- Rb3KCd2Pb2 (Pm): DFT (LDA) (remark: doubtful: the gap is so narrow that the bands may be crossed or inverted) theoretical smallest direct gap 0.302 eV
- TcCuF₆ (R3̄), (0001) biaxial strain, ε∥ = +1.5%, ε⊥ = 0: OFR2 (remark: doubtful: the average over energy may be far from the value at the Fermi level itself, and can even change the other way) density of states within about 0.2 eV of the Fermi level 1.528 states/eV per atom
- Cd3SbBr3 (Pm-3m), -3.6% biaxial strain in the (111) plane, other dimensions held: DFT-r2SCAN mean distance to the nearest neighbour 2.852 Å, shortest distance from Cd to its first shell of neighbours 2.852 Å, longest distance from Cd to its first shell of neighbours 2.852 Å
- Ti₅Pt (Cmmm), +1% uniaxial deformation along [010]: DFT (LDA) density of states within about 0.2 eV of the Fermi level 1.289 states/eV per atom
- WOBr₂I₂ (P1̄): r2SCAN+rVV10 (remark: doubtful: the gap is so narrow that the bands may be crossed or inverted) theoretical band gap 0.0 eV
- Co6VSi4 (P-6m2): BEEF-vdW (remark: doubtful: it includes the strain energy of another functional's geometry) energy of formation -0.4 eV per atom
- LaTiP2 (R-3m): r2SCAN+rVV10 density of states within about 0.2 eV of the Fermi level 0.538 states/eV per atom, mean Fermi velocity 4.248 10⁵ m/s
- TaNbWMo (F4̄3m), +2.25% [001] uniaxial strain, lateral dimensions fixed: HISS density of states within about 0.2 eV of the Fermi level 0.662 states/eV per atom, mean Fermi velocity 7.206 10⁵ m/s, energy relative to the unstrained cell 7.782 meV/atom, uniaxial stress, positive in tension 7.210 GPa